First-principles data

Q: What does transition-state theory on r2SCAN+rVV10 (no better than guessing on published processes) give for the initial uptake of tetrakis(dimethylamido)hafnium after the inhibitor (dimethylamino)trimethylsilane (100 Pa; a full layer wherever it stays) on bare W(110) vs. β-Si3N4(0001), σ(OH) = 6.0 nm⁻², σ(NH) = 6.0 nm⁻² (gas-phase precursor at a pressure of 10 Pa) (remark: this method missed its lab check on sticking probabilities; first steps on ideal surfaces, not a film's selectivity; the slab has a lower form; this approach missed its lab check on selectivity; uptake on W(110) may be too high; uptake on hydroxylated Si3N4 is rough)?
A: The decimal log of the ratio of uptake rates on W(110) and on OH-terminated Si3N4 at 150 °C is 3.0, the decimal log of the ratio of uptake rates on W(110) and on OH-terminated Si3N4 at 250 °C is 1.7 and the decimal log of the ratio of uptake rates on W(110) and on OH-terminated Si3N4 at 350 °C is 0.8.